Calculated properties

## Zr2NbTe6 in C2/m, sheet, 2 layers
rVV10 results
cleavage energy: 0.4 J/m^2

## Ti5V3Al2N6 in P3m1, Mn substituting for V (site 1 of 3), 11.1% Mn
TASK results
remark: doubtful
spin polarisation of the electronic states near the Fermi level: 9.48 %
net μ_spin per cell: 6.162 μ_B
maximum local spin moment: 4.103 μ_B

## monoclinic As₂Se₃ in C2/m, No. 12, Te_{As} (6-fold site), 1 out of 12
DFT (r2SCAN) results
remark: doubtful: it includes the strain energy of another functional's geometry
substitutional energy: 0.9 eV

## Ta₂S₃, slab cut parallel to the (110) plane, t ≈ 11 Å, outermost Ta atoms replaced with Nb
DFT (r2SCAN) results
VBM depth below vacuum: 3.3 eV

## ZrTiSn in I4/mmm, (001) surface, 7.8 Å film
DFT (r2SCAN) results
mean density of states in a window of roughly ±0.2 eV centred on EF: 0.764 states/eV per atom
spin polarisation of the electronic states near the Fermi level: -18.64 %
maximum local spin moment: 1.126 μ_B

## trigonal Y₉Al₃N₂ in P3̄m1, No. 164, neutral Al_{N}, 28-atom supercell, referenced to the pure elements
DFT (r2SCAN) results
E_form: 7.6 eV

## monoclinic AuSbOS in P2₁, No. 4, neutral V_{S} (3-fold site), supercell size: 32 atoms
RS-DDH results
computed largest energy gap near the Fermi level: 2.226 eV
computed occupied-unoccupied gap: 2.226 eV

## cubic TaAl₇ in Fm3̄m, No. 225, Pb_{Al} (next to 10 Al and 2 Ta), 1 out of 56
r²SCAN+SOC results
mean density of states in a window of roughly ±0.4 eV centred on EF: 0.566 states/eV per atom

## Fe2Pt3Al in Cmmm
DFT (PBEsol) results
cell volume per atom: 14 Å^3/atom

## orthorhombic GaInSe₃ in Cmc2₁, No. 36
SevenNet-0+D3(BJ) (machine-learned potential) results
formation energy: -0.6 eV/atom

## hexagonal Cd₂HgS₃ in P6₃mc, No. 186
DFT (r2SCAN) results
a-axis length: 4.175 Å
c-axis length: 20.36 Å

## β-TaNO(100) surface, film thickness 9.8 Å
HSEsol results
VBM depth below vacuum: 7.7 eV

## orthorhombic TaIr₅ in Cmmm, No. 65
PET-OMat-S (machine-learned potential) results
formation energy: -0.4 eV/atom

## monoclinic ordered ZnS₀.₂₅Se₀.₇₅(010) surface in Cm, No. 8, film thickness 3.9 Å
DFT (PBEsol) results
surface energy: 0.4 J/m^2

## Ta8Sn in I4/mmm
hybrid DFT (HSE06) results
remark: doubtful: it includes the strain energy of another functional's geometry
formation energy: -0.1 eV/atom

## tetragonal ordered In₀.₁₂₅Ga₀.₈₇₅P in I4̄m2, No. 119, As_{P} (next to 4 Ga), 1 out of 16
DFT (r2SCAN) results
a-axis length: 7.816 Å
c-axis length: 11.04 Å
average nearest-neighbor distance at the 4-coordinate dopant site: 2.447 Å
change in average atomic volume: 0.706 %